Q: What does HSE06 give for Zr4CN3 (space group No. 166) (at 9 GPa)?
A: The computed band gap is 0.0 eV.